DFT results

GGA-PBE gives the titanium tantalum niobium oxide Ti$_2$TaNbO$_8$ (space group C2/m, monoclinic) a mean distance from the Ti site to its 6 nearest neighbours of 2.011 Å.

PBE+D3(BJ) gives Si$_2$GeO$_6$ (space group C222, orthorhombic) (-2% biaxial strain in the (010) plane) (remark: doubtful) a hole mass (harmonic mean over directions) of 2.838 m_e.

GGA-PBE predicts that Li3Sb (space group Fm-3m) has a lowest optical phonon at the zone centre (negative if imaginary) of 166.0 cm⁻¹.

SCAN predicts that a 2D sheet of Ge$_2$PBr (-1.2% uniaxial strain along a shortest lattice vector) has an ionization energy of 5.7 eV.

PW91 predicts that the cobalt silicide CoSi (space group P6$_3$/mmc, hexagonal) (started as NiAs type) has a theoretical band gap of 0.0 eV.

PBE0@PBE gives ferroelectric LiTaO$_3$ (+1% uniaxial strain along [11-20], other dimensions held) a theoretical band gap of 6.3 eV. Measurements on unstrained LiTaO3 (R3c) find a band gap of 4.7 eV.

EAM (force field) gives the Cu-Mg-Pb compound Cu$_4$MgPb (space group P$\bar{6}$m2, hexagonal) (at 10 GPa) a volume of 15 Å³ per atom.

GGA-PBE gives gamma′-Fe4C (space group Pm-3m) (spins ferromagnetic) a magnetic moment of 1.6 μB per atom.